r2SCAN meta-GGA gives Fe2CoPd (space group Fm-3m) a mass density of 8.97 g/cc, a signed distance to the hull of all other phases (positive above) of 170 meV per atom, a cohesive energy of 4.55 eV/atom and a N(E_F) of 1.28 per eV per atom.